- Si(001)-(2×1)-H surface with the in-plane lattice strained −1.5% from its unstrained value, reaction SiCl2(g) + H* → SiHCl2* (insertion in a surface bond) at a surface Si atom, 2.29 nm² cell: r²SCAN+rVV10 Si–Si distance for the bond formed in the reaction, in the product 2.35 angstrom, new Si-H bond length in the product 1.48 angstrom
- 2H-molybdenum(IV) selenide, Re at the Mo position: G0W0@r²SCAN + r²SCAN+rVV10 relaxation energies (remark: spin-orbit coupling matters here, and is left out; less sure for a partly filled d or f shell; not converged with the cell's size; not checked against measurements) (+/0) level relative to the valence band maximum 0.96 eV
- 3C-SiC (F-43m) with Al on 1.56% of the Si sites (7.6×10²⁰ cm⁻³), periodic array of neutral dopants, at the undoped r2SCAN lattice, no spin-orbit coupling: HSE06 on r²SCAN geometries (remark: this method missed its lab check) m*h,opt 0.728 m0, intraband plasma frequency 1.20 eV
- the reaction Mo(CH2CHCH2)2* + H* → Mo(CH2CHCH2)* + CH3CHCH2* on Mo(110): rev-vdW-DF2 (remark: this method puts whole depositions too far uphill) reaction energy at infinite separation of the adsorbed species 0.99 eV
- 3C-carborundum, Te at the C position, charge +1, 1 unpaired electron, no free-carrier scattering, 1e20 defects/cm³: HSE06 (partly with r²SCAN force constants) + T-matrix and Boltzmann transport (remark: the same calculation in r2SCAN missed its lab check on dopants that give free carriers; the defect's scattering is probably a little low; leaves out scattering by the defect's spin or reorientation; may not be converged in the phonon mesh) lattice thermal conductivity at room temperature with a boundary scattering length of 20 nm 29.5 W/m-K, lattice thermal conductivity at room temperature with a boundary scattering length of 100 nm 62.3 W/m-K, lattice thermal conductivity at room temperature with a boundary scattering length of 1000 nm 95.8 W/m-K
- methylated amorphous SiO₂ as a model for SiOCH, with 2.8 Si–CH₃ nm⁻² and 1.4 OH nm⁻², reaction O-H* + Ti(NMe2)4 → O-Ti(NMe2)3* + HNMe2 (Ti(NMe2)4 = tetrakis(dimethylamido)titanium), 1.45 nm² cell: ωB97M-V//r²SCAN+rVV10 (remark: not checked against measurements; one patch of a glass that a learned potential made; the slab may have a lower form) adsorbed-product state energy with respect to the isolated reactants -1.90 eV, overall reaction energy, separated reactants to separated products -1.49 eV, reaction energy for desorption of the gaseous product 0.41 eV
- amorphous Al₂O₃ surface with F at an areal density of 7.2 atoms/nm², surface Al atom (bonded to F and 4 O, and to O of the adsorbate; 1.7 Å below the adsorbate-free surface's top heavy atom) beside intact adsorbed H2O, coverage 0.90 per nm²: r²SCAN on r²SCAN+rVV10 geometries (remark: one small patch, and a learned potential made the glass; the surface is metastable, as it has a lower form; a bond of the surface opens) Bader effective charge of aluminum in the ground state 2.53 e, net Bader charge of the core-ionized aluminum atom, core-hole charge included 2.99 e
- TiCl₄ on clean anatase TiO₂(001), coverage 0.78 per nm², reacted: split into TiCl2 (on O) and 2 × Cl (on Ti), 2 Ti-Cl bonds opened: HSE06-D3//r²SCAN+rVV10 (remark: not checked against measurements; the real surface's reconstruction is left out; other products may be lower) reactive adsorption energy relative to the gas-phase molecule (negative = exothermic) -4.49 eV
- adlayer of iPr-dad on Si-terminated CoSi2(111), 1.49 nm² cell, iPr-dad: 1,4-diisopropyl-1,4-diazabutadiene: RPBE//rev-vdW-DF2 (remark: not checked against measurements) mean energy of adsorption per adsorbed species at 0.7 nm⁻² (more negative = stronger binding, zero = unbound) -0.26 eV, mean energy of adsorption per adsorbed species at 1.3 nm⁻² (more negative = stronger binding, zero = unbound) -0.15 eV, mean energy of adsorption per adsorbed species at 2.0 nm⁻² (more negative = stronger binding, zero = unbound) 0.56 eV
- baddeleyite-type hafnium(IV) oxide, Hg at the Hf position, net spin 1 μB at charge -3 and 0 μB at charge -4, in a metastable form at charge -3: DD-r²SCAN (remark: one charge is never the lowest (negative U); it has rearranged away from the named sites) ΔQ (-3/-4) 6.59 amu^½ Å, maximum displacement of any atom between the q = -3 and q = -4 geometries 0.41 angstrom
- wurtzite-type Al₀.₆₇Sc₀.₃₃N containing Si at 6.25% of cation sites and charge-balancing cation vacancies at 2.08% of cation sites, stress-free, one quasi-random Al28Sc16Si3N48 cell, uniform polarization reversal through the layered hexagonal structure: r²SCAN+rVV10 mean anion travel with respect to the cation sublattice 1.062 angstrom, average dynamical charge per anion along the switching path -3.01 e
- bare (111)-oriented rhodium surface, O atom (in C5O5W; bonded to C, and to Rh of the surface) of the adsorbed product of the step W(CO)5* → W(CO)4* + CO* (earlier: W(CO)6 dissociates at its bond to CO), coverage 1.01 per nm²: RPBE ΔSCF on r²SCAN+rVV10 geometries (remark: its lab check passed, but had no case like this; the product may have lower forms) Fermi-referenced O 1s XPS binding energy calibrated to a single measured peak 531.06 eV
- clean AlN(11-20), reaction Mg (adatom) + Al (top layer) → Mg (top layer) + Al (adatom) (an adatom's exchange into the top layer), 1.07 nm² cell: transition-state theory on ωB97M-V//r²SCAN+rVV10 (remark: not checked against measurements) log10 k (k in s⁻¹) at 1100 °C 6.7, log10 k (k in s⁻¹) at 1350 °C 7.7, log10 k (k in s⁻¹) at 1600 °C 8.4
- amorphous In-Ga-Zn-O (In:Ga:Zn = 2:1:1), O atom (bonded to 4 In; 2.87 Å from the defect) at an O vacancy (charge 0; the missing O was bonded to 3 In and 1 Ga; nearest metals In at 1.8 Å, Ga at 1.9 Å, In at 2.6 Å, In at 3.4 Å and In at 3.6 Å): DFT (r2SCAN) (remark: not checked against measurements; a learned potential made the glass; with the core hole its sign may differ) initial-state O 1s core-level binding energy shift relative to the O average in the defect-free film 0.38 eV, initial-state contribution to the O 1s binding energy shift, referenced to the same atom with no defect present -0.02 eV
- gas-phase fragmentation [AlCl(NCO)]⁺ → [AlCl]⁺ + NCO: ωB97M-V//ωB97X-D3(BJ) (remark: not checked against measurements) dissociation energy at 0 K 4.65 eV
- iridium [Fm3̄m, no. 225], substitutional Mg on the Ir site at the (111) intrinsic stacking fault: DFT (r2SCAN) (remark: not checked against measurements) E_seg at the site nearest the fault plane, negative for binding -0.377 eV
- S_Si substitutional defect at the coincidence-site-lattice interface of Si-terminated CoSi₂(111) and Ru(0001), substituting on the most compressed Si site, one solute atom per 0.86 nm², matched at 7:13 surface cells, rotated by 5.2°, Ru strained by 2% and 2%: DFT (r2SCAN) (remark: not checked against measurements; an idealized interface, with no sites tried inside the Ru) ΔE_seg from a substitutional site in bulk CoSi₂ (negative = attractive) 0.00 eV
- gas-phase reaction AlMe2(CH2SiMe3) → AlMe2 + CH2SiMe3: a collision-limit estimate on ωB97M-V//PBE0-D3(BJ) (remark: not checked against measurements) log10(k∞,max/s⁻¹) at 200 °C -20.4, log10(k∞,max/s⁻¹) at 300 °C -13.3, log10(k∞,max/s⁻¹) at 400 °C -8.4
- SiHOCH(CH₂N(CH₃)₂)(CH₃)* → dmap* + SiH* on Ni(111), dmap: 1-dimethylamino-2-propoxide: rev-vdW-DF2 (remark: this method missed its lab check) transition-state energy relative to the adsorbed reactant 0.95 eV
- [Fe(CN)₂(H₂O)₄]⁺(aq)/[Fe(CN)₂(H₂O)₄](aq) half-cell, ligand, in any protonation state: cyanide: r²SCAN-D4/SMD//B3LYP-D4 with 12 explicit outer waters (remark: the method's mean absolute error on like measurements is 0.30 V) standard reduction potential on the SHE scale 0.45 V
- Be-substituted rocksalt MgO (8 Be_Mg per 16-f.u. cell), one quasi-random cell, stress-free, space group P1, pseudocubic axes a ≤ b ≤ c: PBEsol on r²SCAN+rVV10 geometries (remark: not checked against measurements; the rock-salt cell is probably only metastable) mean Z*aa(Be) 1.84 e, mean beryllium dynamical effective charge along the b axis 1.80 e, site-averaged BEC of Be along c 1.78 e, mean Z*aa(Mg) 1.98 e, mean magnesium dynamical effective charge along the b axis 1.98 e, site-averaged BEC of Mg along c 2.03 e
- interstitial C at the Σ75 (3 4̄ 0)/(2 1̄1 10) 52.2° asymmetric grain boundary in CsCl-type RuAl, site ranked 1 of 125 from the most stable by a learned potential, 0.75 solute atoms per nm²: PBEsol + Landauer transport (remark: the same calculation in r2SCAN missed its lab check on pure metals' clean boundaries) solute-induced increase in specific grain boundary resistance 0.168 fΩ m², resistance-area product 1.45 fΩ m², mean electron reflection probability for incidence from the (3 4̄ 0) grain 66.3 %, mean electron reflection probability for incidence from the (2 1̄1 10) grain 66.4 %, Landauer conductance divided by cross-sectional area 0.4587 ×10¹⁵ S/m²
- Ta_Al at the 180° (101̄0) domain wall in wurtzite AlN, the zigzag inversion boundary IDB*, charge +2, one defect per 93 Å² of wall: HSE06 on r²SCAN+rVV10 geometries (remark: not checked against measurements; uncorrected for its images' field, which can attract the wall) domain-wall binding energy of the defect (positive = bound) 0.114 eV, abs(E_domain 1 − E_domain 2) of the defect 0.000 eV
- gadolinium-doped tetragonal HfO₂ (space group P42/nmc) with Gd on 6.25% of its cation sites and compensating vacancies on 1.56% of its O sites, clamped to the polar phase's (001) plane at -3% biaxial strain, in its own lowest orientation, one quasi-random Hf30Gd2O63 cell: DFT (LDA) (remark: not checked against measurements; 4f levels left out) calculated Eg (counting any defect levels) 4.15 eV
- amorphous In-Ga mixed oxide with a molar In-to-Ga ratio of 1:1, O atom (of a hydroxyl; neighbours Ga at 1.96 Å (which has 5 O), In at 2.09 Å (6 O); H at 1.008 Å; 1.01 Å from the defect) at interstitial H (charge +1; as a hydroxyl; nearest metals Ga at 2.5 Å, Ga at 2.7 Å, In at 2.7 Å, In at 2.7 Å and Ga at 2.8 Å), 1 eV broadening, energy scale calibrated to ZnO's measured peak: r²SCAN with half a core hole (remark: not checked against measurements; a learned potential made the glass) peak absorption cross section at the oxygen K edge (1st peak out of 2) 0.93 Mb, peak absorption cross section at the oxygen K edge (2nd peak out of 2) 1.34 Mb
- amorphous form of InGaZnO₄, O atom (bonded to 2 In and 1 Zn; 2.96 Å from the defect) at an O vacancy holding two H (charge 0; as two H on metals; the missing O was bonded to 2 In, 1 Ga and 1 Zn; nearest metals In at 2.1 Å, Zn at 2.2 Å, Ga at 2.3 Å, In at 2.6 Å and Zn at 3.0 Å): LAK on r²SCAN geometries (remark: such values missed their lab check; a learned potential made the glass) ¹⁷O quadrupolar coupling constant C_Q 4.78 MHz
- periclase (magnesium monoxide), N at the O position, charge +2, spin 1/2, about C2v symmetry, nucleus: Mg with 5 O at 2.01 to 2.11 Å and 1 N at 2.33 Å, 2.33 Å from the atom with the most spin, mean of 2 alike: PBEsol on HSE06 geometries (remark: this charge is never the stable one; the isotropic part lacks core polarization) isotropic HFCC of magnesium-25 -0.89 MHz, ²⁵Mg axial hyperfine parameter b (A∥ = a + 2b) -0.86 MHz
- gaseous SiMe2(OSiMe3)⁺, singlet, cation of: dimethyl(trimethylsiloxo)silicon: ωB97X-D3(BJ) zero-point energy EZP 5.184 eV
- gas-phase dissociation C6H5Br⁺ → C6H4Br (SMILES Brc1[c]cccc1) + H⁺, parent molecule: bromobenzene: ωB97M-V//ωB97X-D3(BJ) (remark: not checked against measurements) dissociation energy at 0 K 9.50 eV
- germanium (100) surface, initially bare with p(2×2) buckled dimers, with 7.8 × 10¹⁴ Br atoms/cm² adsorbed, 1.28 nm² cell: r²SCAN+rVV10 (remark: a rebuilt layer, which a real surface needn't reach) mean Bader charge of lifted surface Ge bonded to 2 Br from the added atoms, before modification 0.03 e, mean Bader charge of lifted surface Ge bonded to 2 Br from the added atoms, after modification 0.82 e, initial (pre-modification) average length of the surviving Ge–Ge back bonds of a lifted surface Ge that gains 2 Br from the added atoms 2.532 angstrom, mean interatomic distance r(Ge–Ge) in the intact back bonds once the surface is modified, for a lifted surface Ge with 2 added Br attached 2.520 angstrom
- polar orthorhombic (Pca21) Hf0.5Zr0.5O2 with Bi on 18.8% of the cation sites and compensating vacancies on 4.69% of the O sites, stress-free, one quasi-random Hf13Zr13Bi6O61 cell, single domain, axis 1 the long one and 3 along the polarization as counted from fluorite: DFT (r2SCAN) (remark: not checked against measurements) elastic modulus C44 61 GPa, elastic modulus C55 56 GPa, elastic modulus C66 61 GPa
- wurtzite Al₀.₇₅Sc₀.₂₅N with 16.7% Y on the cation sublattice, (0001) film at +2% biaxial strain, one quasi-random Al28Sc12Y8N48 cell: DFT (r2SCAN) (remark: not checked against measurements) cell parameter a 3.421 angstrom, unit-cell edge c 4.944 angstrom